Calculated properties

formula  case  theory  remark  nuclear quadrupole coupling constant C_Q of ¹⁷O [MHz]  asymmetry η_Q of the quadrupole coupling tensor
non-crystalline InGaZnO4  O atom (bonded to 2 In, 1 Ga and 1 Zn; 2.74 Å from the defect) at an O vacancy holding one H (charge -1; as H on metal; the missing O was bonded to 2 Ga and 1 Zn; nearest metals Ga at 1.9 Å, Zn at 2.1 Å, Ga at 2.7 Å, Ga at 3.1 Å and Zn at 3.4 Å)  r2SCAN  such values missed their lab check; a learned potential made the glass; it may ionize in a larger cell; metals trap two of the electrons, and in HSE06 such forms are almost never as stable as charge +1  -2.45  0.76